KSF₅ (Pnma) by HSE06 -> calculated bandgap 6.58 eV
Sc₃IrO₆ (R3̄) by r2SCAN -> Pugh's ductility index (B/G) 3.06, longitudinal sound velocity 6.87 km s⁻¹, transverse elastic wave velocity vt 3.28 km s⁻¹, average acoustic velocity 3.69 km s⁻¹, Debye temperature 483 K, minimum lattice contribution to the thermal conductivity 1.4 W/m·K
Zr₃P₂ (Pnma) by r2SCAN -> elastic stiffness C11 260 GPa, elastic stiffness C12 109 GPa, elastic stiffness C13 83.0 GPa, elastic stiffness C22 208 GPa, elastic stiffness C23 116 GPa, elastic stiffness C33 237 GPa
Sc₂VTe₄ (Cm) by r2SCAN+rVV10 -> formation enthalpy -1.20 eV atom⁻¹
Rb₂AgLuCl₆ (Fm3̄m) by r2SCAN+rVV10 -> conduction-band effective mass 0.37 mₑ
HfTaIr2 (P4/mmm) by r2SCAN -> shortest Ta–Ir bond length 2.77 Å, shortest Hf–Ir bond length 2.86 Å
Rb₃SrPu₂O₉ (Cm) by HSE06 -> calculated minimum vertical gap between the valence and conduction bands 2.45 eV
Sr₄CaAu₂O₈ (I4/mmm) by r2SCAN -> calculated minimum direct band gap with spin-orbit coupling 1.59 eV
Rb₃CeBi₂Se₆ (C2/m) by HSE06 -> calculated minimum vertical gap between the valence and conduction bands 2.64 eV
Ca₂MnPd₃As₄ (P4̄m2) by r2SCAN -> shortest Pd–As bond length 2.47 Å, shortest Mn–As bond length 2.58 Å, shortest Ca–As bond length 3.21 Å
Au₄AtCl₃ (Cmm2) by r2SCAN+rVV10 -> per-atom electron population of the occupied Au(5d) states 9.7, centre of gravity of the occupied Au 5d states with respect to the top of the valence band -3.63 eV, per-atom electron population of the occupied At(6p) states 5.1, centre of gravity of the occupied At 6p states with respect to the top of the valence band -2.74 eV, per-atom electron population of the occupied Cl(3p) states 5.4, centre of gravity of the occupied Cl 3p states with respect to the top of the valence band -4.57 eV
NaTlO₂ (R3̄m) by r2SCAN -> average Bader volume of Na 8.2 Å^3, average Bader volume of Tl 15.8 Å^3, average Bader volume of O 14.9 Å^3
Ti₃FeAl₃Si₂ (P6̄2m) by r2SCAN -> titanium electric field gradient (Vzz) -2.22 ×10²¹ V/m², EFG asymmetry parameter η at the Ti site 0.47, Ti quadrupolar coupling constant CQ (absolute value) 13.3 MHz, highest NQR transition frequency for Ti 2.78 MHz, iron electric field gradient (Vzz) -0.15 ×10²¹ V/m², EFG asymmetry parameter η at the Fe site 0.00
Y₂Ag₂Ga₃ (Cmcm) by r2SCAN -> mean atomic volume 20.5 Å³ per atom
C₃₈H₂₀N₄O₂ (P1̄) by r2SCAN+rVV10 -> average Bader volume of C 9.7 Å^3, average Bader volume of H 6.5 Å^3, average Bader volume of O 13.3 Å^3, average Bader volume of N 22.5 Å^3
Sr2CuAu3As4 (P-4m2) by r2SCAN -> Sr-4d N(EF) per eV per Sr atom 0.16, Cu-3d N(EF) per eV per Cu atom 0.18, Au-5d N(EF) per eV per Au atom 0.16, As-4s N(EF) per eV per As atom 0.029, As-4p N(EF) per eV per As atom 0.49
La₆Ir₃Ag (P2₁/m) by r2SCAN -> compression modulus 51 GPa
V₅Ir (Cmmm) by r2SCAN -> NN V–V separation 2.52 Å, shortest V–Ir bond length 2.60 Å
aluminium thiophosphate (AlPS₄) (P4̄2c) by r2SCAN+rVV10 -> m*_DOS (electrons) 1.3 mₑ, conduction band effective density of states Nc at 300 K 3.9e+19 per cm³, gap to the next-higher conduction band 0.44 eV, mh* 1.6 mₑ, m*_DOS,h 1.5 mₑ, valence band effective density of states Nv at 300 K 4.6e+19 per cm³
ZrTi₅N₆ (C2/m) by r2SCAN -> Zr-4d N(EF) per eV per Zr atom 0.33, Ti-3d N(EF) per eV per Ti atom 0.78, N-2p N(EF) per eV per N atom 0.11
Pb₂SnCl₆ (P4₂/mnm) by r2SCAN+rVV10 -> mean atomic volume 32.4 Å³ per atom
Y₄Co₃Al₁₆ (P4/mmm) by r2SCAN -> volume-normalized absorption cross section of a small nanosphere in water (400–700 nm) 12 μm²/μm³, volume-normalized absorption cross section of a small nanosphere in water (700–1350 nm) 4.4 μm²/μm³
Ti₂VSi₂ (P4/mbm) by r2SCAN -> DOS at the Fermi level 0.40 per eV per atom
La₂Ni₄IrSn₃ (P4̄m2), Ir-193 Mossbauer data by r2SCAN -> Ir Mössbauer shift δ (w.r.t. Ir metal) 0.71 mm/s